Task: estimate the HISS result for a vanadium-on-hafnium substitution in ScHfZr6 (space group Amm2) (1/4 substitution).
Answer: density of states within about 0.4 eV of the Fermi level 0.563 states/eV per atom

Task: estimate the Stillinger-Weber (force field) result for the (100) surface plane of CdSe (cadmium(II) selenide) (space group P42/mnm) (11.1 Å thick layer).
Answer: surface energy 0.49 J/m2